Computed values

- α-quartz SiO₂(0001) surface with 9.7 geminal silanols/nm², band of the Si-O stretch of OH bonded to Si (mixed with the bend of OH bonded to Si; motion of the slab's own bonds; the lower in wavenumber of 2 such; one mode per cell) at the reacting site after the step O-H* + HfCl4 → O-HfCl3* + HCl, 1.4 nm² supercell: r2SCAN+rVV10 (remark: the product may have lower forms; less sure, as it couples to atoms that were held) assigned motion's contribution to the vibrational band 48 %